Simulation summary

Q: What does PBEsol on HSE06 geometries give for La on Zr's site next to Ta on Zr's site in monoclinic ZrO2 (space group P21/c) (charge +1, spin 1/2, about C1 symmetry, nucleus: Zr with 7 O at 2.01 to 2.71 Å, 2.71 Å from the atom with the most spin) (remark: hardly checked against measurements for such a metal; a lower, rearranged state exists; the isotropic part is numerically unsure by about 3 MHz; the isotropic part lacks core polarization)?
A: The isotropic ⁹¹Zr hyperfine coupling a is 5.29 MHz.